With PBEsol, we obtain for LiCuGa₂SeS₃ in #8 a Hill-averaged shear modulus GH of 28.43 GPa, an E_VRH of 74.22 GPa, a maximum zone-centre vibrational frequency of the computational cell of 426.8 cm-1, an enthalpy of mixing ΔH_mix from the I4̄2m end members LiCuGa₂Se₄ and LiCuGa₂S₄ of 2.877 meV/atom, a Poisson's ratio νH in the Hill approximation of 0.305 and a longitudinal sound velocity vl (polycrystalline) of 4.974 km/s. With PET-OMat-S (machine-learned potential), we obtain for Y2InS in R-3m a Hill-averaged shear modulus GH of 33.12 GPa, an E_VRH of 84.94 GPa, an elastic constant C11 of 107.9 GPa, an elastic constant C12 of 31.05 GPa, an elastic constant C13 of 54.01 GPa and an elastic constant C33 of 92.06 GPa. With MACE-MPA-0 (machine-learned potential), we obtain for Mg2InNbO6 in R3 a Hill-averaged shear modulus GH of 71.81 GPa, an E_VRH of 185.9 GPa, an elastic constant C11 of 263.7 GPa, an elastic constant C12 of 112.7 GPa, an elastic constant C13 of 92.63 GPa and an elastic constant C33 of 238.7 GPa. With PET-OMat-S+D3(BJ) (machine-learned potential), we obtain for ZnThN₂ in #59 a Hill-averaged shear modulus GH of 44.68 GPa, an E_VRH of 117.4 GPa, a maximum zone-centre vibrational frequency of the computational cell of 585.6 cm-1, a Poisson's ratio νH in the Hill approximation of 0.314, a longitudinal sound velocity vl (polycrystalline) of 4.321 km/s and a transverse acoustic velocity vT in polycrystalline form of 2.252 km/s. Calculations on ReOs₇ in #187 with PET-OMAD-S (machine-learned potential) yield a Hill-averaged shear modulus GH of 225.1 GPa, an E_VRH of 562.9 GPa, a maximum zone-centre vibrational frequency of the computational cell of 215.9 cm-1, a ΔH_mix from the P63/mmc end members Re and Os of -29.81 meV/atom, a Poisson's ratio νH in the Hill approximation of 0.250 and a longitudinal sound velocity vl (polycrystalline) of 5.470 km/s. With PET-OMat-S (machine-learned potential), we obtain for Sc4BiSb3Te4 in I4mm a Hill-averaged shear modulus GH of 27.51 GPa, an E_VRH of 69.89 GPa, an elastic constant C11 of 126.7 GPa, an elastic constant C12 of 15.23 GPa, an elastic constant C13 of 21.25 GPa and an elastic constant C33 of 91.21 GPa. With PET-OMAD-S (machine-learned potential), we obtain for TlInTeS₄ in #82 a Hill-averaged shear modulus GH of 11.79 GPa, an E_VRH of 29.04 GPa, a maximum zone-centre vibrational frequency of the computational cell of 326.1 cm-1, an enthalpy of mixing ΔH_mix from the I4/m end members In₂TeS₄ and Tl₂TeS₄ of 2.017 meV/atom, a Poisson's ratio νH in the Hill approximation of 0.232 and a longitudinal sound velocity vl (polycrystalline) of 2.537 km/s. Calculations on Sc₃Bi₂Se in #71 with PET-OMAD-S (machine-learned potential) yield a Hill-averaged shear modulus GH of 37.22 GPa, an E_VRH of 94.59 GPa, a Poisson's ratio νH in the Hill approximation of 0.271, a longitudinal sound velocity vl (polycrystalline) of 4.027 km/s, a transverse acoustic velocity vT in polycrystalline form of 2.258 km/s and a Debye characteristic temperature from elastic data of 259.6 K. Calculations on BC8 elemental silicon (external pressure of 2 GPa) with PBEsol yield a Hill-averaged shear modulus GH of 62.54 GPa, an E_VRH of 155.2 GPa, an elastic constant C11 of 186.7 GPa, an elastic constant C12 of 56.56 GPa, an elastic constant C44 of 60.91 GPa and a Poisson's ratio νH in the Hill approximation of 0.241. In experiments on Si (Fd-3m) at ambient pressure, the shear modulus is 63.7 GPa (300 K) and the Young's modulus is 165 GPa (bulk). In experiments on Si (phase not stated) at ambient pressure, the Poisson's ratio is 0.22 (single crystal, listed for {111} silicon). Calculations on Cd₅SSe₂Te₂ in #160 with Stillinger-Weber (force field) yield a Hill-averaged shear modulus GH of 26.00 GPa, an E_VRH of 66.22 GPa, an elastic constant C11 of 83.41 GPa, an elastic constant C12 of 31.02 GPa, an elastic constant C13 of 29.46 GPa and an elastic constant C33 of 92.29 GPa. Calculations on ZrTi₂Se₃H₃I₃ in #8 with PET-OMAD-S+D3(BJ) (machine-learned potential) yield a Hill-averaged shear modulus GH of 37.27 GPa, an E_VRH of 91.07 GPa, a maximum zone-centre vibrational frequency of the computational cell of 1132 cm-1, an enthalpy of mixing ΔH_mix from the R3m end members ZrSeHI and TiSeHI of 9.352 meV/atom and a Poisson's ratio νH in the Hill approximation of 0.222. With MACE-MPA-0+D3(BJ) (machine-learned potential), we obtain for K₄NiP₂S₈ in #2 a Hill-averaged shear modulus GH of 7.90 GPa, an E_VRH of 20.93 GPa, a Poisson's ratio νH in the Hill approximation of 0.325, a longitudinal sound velocity vl (polycrystalline) of 3.559 km/s, a transverse acoustic velocity vT in polycrystalline form of 1.814 km/s and a Debye characteristic temperature from elastic data of 208.1 K. With PET-OMat-S (machine-learned potential), we obtain for Ag2LaInSi in I4mm a Hill-averaged shear modulus GH of 33.39 GPa, an E_VRH of 86.99 GPa, an elastic constant C11 of 111.3 GPa, an elastic constant C12 of 51.36 GPa, an elastic constant C13 of 60.81 GPa and an elastic constant C33 of 93.49 GPa. Calculations on HfGeN2O in I4mm with SevenNet-0 (machine-learned potential) yield a Hill-averaged shear modulus GH of 38.17 GPa, an E_VRH of 104.7 GPa, an elastic constant C11 of 165.1 GPa, an elastic constant C12 of 128.7 GPa, an elastic constant C13 of 99.49 GPa and an elastic constant C33 of 243.8 GPa. With PET-MAD-S 1.6 (machine-learned potential), we obtain for CdZn₃SeTe₃ in #38 a Hill-averaged shear modulus GH of 20.90 GPa, an E_VRH of 54.43 GPa, a Poisson's ratio νH in the Hill approximation of 0.302, a longitudinal sound velocity vl (polycrystalline) of 3.634 km/s, a transverse acoustic velocity vT in polycrystalline form of 1.935 km/s and a Debye characteristic temperature from elastic data of 210.3 K. Calculations on Ga₃AlAs₂Bi₂ in #156 with PBEsol yield a Hill-averaged shear modulus GH of 25.20 GPa, an E_VRH of 65.12 GPa, an elastic constant C11 of 86.15 GPa, an elastic constant C12 of 37.89 GPa, an elastic constant C13 of 29.15 GPa and an elastic constant C33 of 105.7 GPa. Calculations on ZrTi₂AgN in #123 with PET-OMAD-S (machine-learned potential) yield a Hill-averaged shear modulus GH of 75.26 GPa, an E_VRH of 195.0 GPa, an elastic constant C11 of 267.5 GPa, an elastic constant C12 of 127.6 GPa, an elastic constant C13 of 87.05 GPa and an elastic constant C33 of 293.0 GPa. Calculations on Mn₃WB₈ in #69 with MACE-MPA-0 (machine-learned potential) yield a Hill-averaged shear modulus GH of 158.8 GPa, an E_VRH of 372.2 GPa, a maximum zone-centre vibrational frequency of the computational cell of 920.0 cm-1, a Poisson's ratio νH in the Hill approximation of 0.172, a longitudinal sound velocity vl (polycrystalline) of 7.154 km/s and a transverse acoustic velocity vT in polycrystalline form of 4.503 km/s. Calculations on BaCa₂Y in #123 with MACE-MPA-0 (machine-learned potential) (remark: doubtful: it relaxed to a cell whose proportions differ from the given one's by over 8%) yield a Hill-averaged shear modulus GH of 9.21 GPa, an E_VRH of 23.68 GPa, an elastic constant C11 of 30.27 GPa, an elastic constant C12 of 6.78 GPa, an elastic constant C13 of 17.10 GPa and an elastic constant C33 of 23.47 GPa. With PET-OMat-S+D3(BJ) (machine-learned potential), we obtain for KRb2P in Fm-3m a Hill-averaged shear modulus GH of 5.89 GPa, an E_VRH of 15.64 GPa, an elastic constant C11 of 16.60 GPa, an elastic constant C12 of 14.40 GPa, an elastic constant C44 of 14.78 GPa and a Poisson's ratio νH in the Hill approximation of 0.328. With PET-OMat-S (machine-learned potential), we obtain for Hf₂RuPd in #123 a Hill-averaged shear modulus GH of 49.70 GPa, an E_VRH of 135.5 GPa, an elastic constant C11 of 241.8 GPa, an elastic constant C12 of 119.4 GPa, an elastic constant C13 of 144.0 GPa and an elastic constant C33 of 192.3 GPa. With PBEsol, we obtain for In₄AlPSb₄ in #119 a Hill-averaged shear modulus GH of 23.49 GPa, an E_VRH of 60.67 GPa, an elastic constant C11 of 84.83 GPa, an elastic constant C12 of 23.29 GPa, an elastic constant C13 of 37.64 GPa and an elastic constant C33 of 68.84 GPa. Calculations on CaZn2PBr3 in Pm with PET-OMAD-S+D3(BJ) (machine-learned potential) yield a Hill-averaged shear modulus GH of 9.09 GPa, an E_VRH of 25.14 GPa, a Poisson's ratio νH in the Hill approximation of 0.383, a longitudinal sound velocity vl (polycrystalline) of 3.384 km/s, a transverse acoustic velocity vT in polycrystalline form of 1.473 km/s and a Debye characteristic temperature from elastic data of 169.4 K. With PBEsol, we obtain for K₄Na₂PBi in #187 a Hill-averaged shear modulus GH of 9.24 GPa, an E_VRH of 23.20 GPa, an elastic constant C11 of 30.23 GPa, an elastic constant C12 of 12.20 GPa, an elastic constant C13 of 7.22 GPa and an elastic constant C33 of 28.93 GPa.